First-principles data

We ran LAK on r2SCAN geometries on an O atom (bonded to 2 In and 1 Ga; 3.90 Å from the defect) at interstitial H (charge +1; as a hydroxyl; nearest metals Ga at 2.4 Å, In at 2.7 Å, Ga at 3.3 Å, Zn at 3.5 Å and Ga at 3.7 Å) in low-density amorphous InGaZnO4 (4.75 g/cm³) (remark: such values missed their lab check; a learned potential made the glass) and found that its ¹⁷O quadrupole coupling constant (C_Q) is 5.36 MHz.